First-principles data

(100) Li$_2$KSbSe$_4$ surface in I$\bar{4}$2m, t$_{film}$ = 3.5 Å
functional: mBEEF
computed smallest direct gap: 2.314 eV